DFT results

triclinic Ta₃WMo₈ (P1, No. 1), vanadium atom occupying a Mo lattice site (site 1 of 8), 1 out of 16 | r2SCAN+SOC | density of states within about 0.4 eV of the Fermi energy: 0.473 states/eV per atom